Calculated properties

| formula | symmetry | system | method | result |
|---|---|---|---|---|
| Si3C | Imm2 | -1.5% biaxial strain in the (001) plane | CHGNet 0.3.0 (machine-learned potential) | lowest optical phonon at the zone centre (negative if imaginary) -44.74 cm⁻¹ |
| CaLiSb | No. 139 | - | DFT (PBEsol) | lowest optical phonon at the zone centre (negative if imaginary) 64.50 cm⁻¹ |
| PdPtAgGa | No. 139 | biaxially strained by +2% in the (001) plane, cell otherwise fixed | DFT (PBEsol) | lowest optical phonon at the zone centre (negative if imaginary) 74.77 cm⁻¹ |
| NaScAg2Cl6 | No. 146 | - | r2SCAN meta-GGA | lowest optical phonon at the zone centre (negative if imaginary) 36.02 cm⁻¹; mean electronic relative permittivity 3.424; long-wavelength refractive index (mean over directions) 1.850; birefringence (extraordinary less ordinary index) -0.040 |
| AuNi2Zn | No. 119 | fixed AuCu2Zn cell | DFT (PBEsol) | lowest optical phonon at the zone centre (negative if imaginary) 107.5 cm⁻¹ |
| BaAgI2Br | C2 | - | r2SCAN meta-GGA | lowest optical phonon at the zone centre (negative if imaginary) 14.30 cm⁻¹; mean electronic relative permittivity 3.839; long-wavelength refractive index (mean over directions) 1.959 |
| BaPdAlSi2 | I4mm | - | PET-OMAD-S (machine-learned potential) | lowest optical phonon at the zone centre (negative if imaginary) 85.77 cm⁻¹ |
| Li2MgSnS4 | No. 10 | - | PET-OMat-S (machine-learned potential) | lowest optical phonon at the zone centre (negative if imaginary) 82.39 cm⁻¹ |